ScPd5S (space group P4/mmm) | SevenNet-l3i5 (machine-learned potential) | C44 32.07 GPa | Poisson's ratio (Hill) 0.372 | polycrystalline longitudinal sound velocity 4.691 km s⁻¹ | shear sound speed (polycrystalline) 2.120 km s⁻¹ | Debye temperature from elastic constants 282.0 K
KLiHgSe2 (space group I-4m2) | PET-OMAD-S (machine-learned potential) | C44 4.44 GPa | Poisson's ratio (Hill) 0.321 | polycrystalline longitudinal sound velocity 2.618 km s⁻¹ | shear sound speed (polycrystalline) 1.343 km s⁻¹ | Debye temperature from elastic constants 153.2 K
CaAuN (space group P4₂/mmc) | PET-MAD-S 1.6 (machine-learned potential) | C44 28.94 GPa | Poisson's ratio (Hill) 0.290 | polycrystalline longitudinal sound velocity 4.387 km s⁻¹ | shear sound speed (polycrystalline) 2.385 km s⁻¹ | Debye temperature from elastic constants 304.6 K
InGeS3 (space group P-31m) | PET-MAD-S 1.6+D3(BJ) (machine-learned potential) | C44 25.68 GPa | Poisson's ratio (Hill) 0.280 | polycrystalline longitudinal sound velocity 4.832 km s⁻¹ | shear sound speed (polycrystalline) 2.673 km s⁻¹ | Debye temperature from elastic constants 312.6 K
Cs2MoOF5 (space group I4mm) | PBEsol0 | C44 5.31 GPa | largest atomic spin magnetic moment 0.524 μB | Poisson's ratio (Hill) 0.333 | polycrystalline longitudinal sound velocity 2.308 km s⁻¹ | shear sound speed (polycrystalline) 1.156 km s⁻¹ | Debye temperature from elastic constants 140.4 K
Al₆P₂AsSb₃ (space group P3m1) | SevenNet-l3i5 (machine-learned potential) | C44 23.79 GPa | Poisson's ratio (Hill) 0.309 | estimated Vickers hardness (empirical correlation) 4.000 GPa | polycrystalline longitudinal sound velocity 5.176 km s⁻¹ | shear sound speed (polycrystalline) 2.721 km s⁻¹ | Debye temperature from elastic constants 307.1 K
BaCuSb (space group P-6m2) | PBEsol | C44 27.63 GPa | Poisson's ratio (Hill) 0.246 | polycrystalline longitudinal sound velocity 3.795 km s⁻¹ | shear sound speed (polycrystalline) 2.204 km s⁻¹ | Debye temperature from elastic constants 239.7 K
Mg₅ZnTe₃Se₃ (space group R3) | PET-OMat-S+D3(BJ) (machine-learned potential) | C44 11.87 GPa | maximum zone-centre vibrational frequency of the computational cell 298.6 1/cm | Poisson's ratio (Hill) 0.359 | polycrystalline longitudinal sound velocity 3.955 km s⁻¹ | shear sound speed (polycrystalline) 1.856 km s⁻¹ | Debye temperature from elastic constants 203.4 K
CaGeC (space group P4/nmm) | MACE-MPA-0 (machine-learned potential) | C44 28.39 GPa | Poisson's ratio (Hill) 0.275 | polycrystalline longitudinal sound velocity 4.476 km s⁻¹ | shear sound speed (polycrystalline) 2.492 km s⁻¹ | Debye temperature from elastic constants 313.9 K
SbInF₆ (space group R3̄) | PET-OMat-S (machine-learned potential) | C44 19.37 GPa | Poisson's ratio (Hill) 0.153 | polycrystalline longitudinal sound velocity 2.874 km s⁻¹ | shear sound speed (polycrystalline) 1.839 km s⁻¹ | Debye temperature from elastic constants 227.9 K
ZrGeTe (space group P4/nmm) | PBEsol | C44 79.30 GPa | Poisson's ratio (Hill) 0.236 | polycrystalline longitudinal sound velocity 4.928 km s⁻¹ | shear sound speed (polycrystalline) 2.897 km s⁻¹ | Debye temperature from elastic constants 346.1 K
La2GaZn2Ge (space group P-6m2) | PET-OMat-S (machine-learned potential) | C44 42.00 GPa | Poisson's ratio (Hill) 0.272 | polycrystalline longitudinal sound velocity 4.064 km s⁻¹ | shear sound speed (polycrystalline) 2.276 km s⁻¹ | Debye temperature from elastic constants 262.3 K
Cd₄GeS₅ (space group I4/mmm) | PET-MAD-S 1.6 (machine-learned potential) | C44 32.86 GPa | Poisson's ratio (Hill) 0.296 | polycrystalline longitudinal sound velocity 4.708 km s⁻¹ | shear sound speed (polycrystalline) 2.534 km s⁻¹ | Debye temperature from elastic constants 309.7 K
CaTlSbBr6 (space group P312) | PET-OMAD-S (machine-learned potential) | C44 6.39 GPa | maximum zone-centre vibrational frequency of the computational cell 202.3 1/cm | Poisson's ratio (Hill) 0.350 | polycrystalline longitudinal sound velocity 2.212 km s⁻¹ | shear sound speed (polycrystalline) 1.063 km s⁻¹ | Debye temperature from elastic constants 107.8 K
GdZn₂Al₂ (space group I4/mmm) | PET-OMat-S (machine-learned potential) | C44 62.38 GPa | Poisson's ratio (Hill) 0.233 | polycrystalline longitudinal sound velocity 4.854 km s⁻¹ | shear sound speed (polycrystalline) 2.864 km s⁻¹ | Debye temperature from elastic constants 355.3 K
strontium trisulfide (SrS₃) (space group P4̄2₁m) | PET-OMAD-S (machine-learned potential) | C44 26.13 GPa | Poisson's ratio (Hill) 0.249 | polycrystalline longitudinal sound velocity 4.779 km s⁻¹ | shear sound speed (polycrystalline) 2.761 km s⁻¹ | Debye temperature from elastic constants 329.2 K
Hf3VAl2C2 (space group P3m1) | HSE06 | C44 117.8 GPa | Poisson's ratio (Hill) 0.199 | polycrystalline longitudinal sound velocity 5.635 km s⁻¹ | shear sound speed (polycrystalline) 3.455 km s⁻¹ | Debye temperature from elastic constants 457.2 K
AgNi₂Co₃ (space group P4/mmm) | EAM (force field) (remark: doubtful: it relaxed to a cell whose proportions differ from the given one's by over 8%) | C44 87.60 GPa | Poisson's ratio (Hill) 0.343 | polycrystalline longitudinal sound velocity 4.947 km s⁻¹ | shear sound speed (polycrystalline) 2.417 km s⁻¹ | Debye temperature from elastic constants 351.8 K
K₅AuO₂Te (space group P4/mmm) | MACE-MPA-0+D3(BJ) (machine-learned potential) | C44 6.52 GPa | Poisson's ratio (Hill) 0.303 | polycrystalline longitudinal sound velocity 3.327 km s⁻¹ | shear sound speed (polycrystalline) 1.768 km s⁻¹ | Debye temperature from elastic constants 190.8 K
RbInO₂ (space group R3m) | PET-OMAD-S+D3(BJ) (machine-learned potential) | C44 27.46 GPa | Poisson's ratio (Hill) 0.298 | polycrystalline longitudinal sound velocity 4.932 km s⁻¹ | shear sound speed (polycrystalline) 2.646 km s⁻¹ | Debye temperature from elastic constants 356.4 K
MgVFe₄ (space group F4̄3m) | PBEsol (remark: doubtful) | C44 108.9 GPa | largest atomic spin magnetic moment 1.731 μB | Poisson's ratio (Hill) 0.255 | polycrystalline longitudinal sound velocity 6.509 km s⁻¹ | shear sound speed (polycrystalline) 3.731 km s⁻¹ | Debye temperature from elastic constants 537.1 K
CdZnSi₂As₄ (space group I4̄) | PET-MAD-S 1.6 (machine-learned potential) | C44 50.50 GPa | Poisson's ratio (Hill) 0.256 | polycrystalline longitudinal sound velocity 4.923 km s⁻¹ | shear sound speed (polycrystalline) 2.820 km s⁻¹ | Debye temperature from elastic constants 329.3 K
Co₂Cd₂Ge (space group P3̄m1) | SevenNet-0 (machine-learned potential) | C44 30.20 GPa | Poisson's ratio (Hill) 0.386 | polycrystalline longitudinal sound velocity 3.715 km s⁻¹ | shear sound speed (polycrystalline) 1.603 km s⁻¹ | Debye temperature from elastic constants 212.2 K
Sc4RuAg3 (space group P4/mmm) | PET-OMat-S (machine-learned potential) | C44 43.90 GPa | Poisson's ratio (Hill) 0.324 | polycrystalline longitudinal sound velocity 4.595 km s⁻¹ | shear sound speed (polycrystalline) 2.347 km s⁻¹ | Debye temperature from elastic constants 291.7 K